Simulation summary

crystal & space group & system & method & result \\
\hline
tetragonal BaPd$_2$InSn & #129 & - & r2SCAN meta-GGA & E$_{form}$ -0.7 eV/atom \\
orthorhombic CeNi$_6$Zn$_6$ & #71 & - & r2SCAN meta-GGA & E$_{form}$ -0.3 eV/atom \\
rhombohedral Sc$_3$AlO$_6$ & #148 & (11-20) facet & r2SCAN meta-GGA & γ$_{surf}$ 1.6 J m-2 \\
rhombohedral MnPt$_2$Al$_4$ & #166 & (01-18) facet & r2SCAN meta-GGA & γ$_{surf}$ 1.5 J m-2 \\
triclinic Li$_4$ZrNbTe$_2$O$_{12}$ & #1 & - & r2SCAN meta-GGA & calculated band gap E$_g$ 0.0 eV \\
C49 TiSi$_2$ & - & (151) facet & r2SCAN meta-GGA & γ$_{surf}$ 1.8 J m-2 \\
Rb2AgAs & Cmcm & - & r2SCAN meta-GGA & E$_{form}$ -0.5 eV/atom \\
B82-Zr2Al & P63/mmc & - & r2SCAN meta-GGA & atomic volume 21 Å^3/atom \\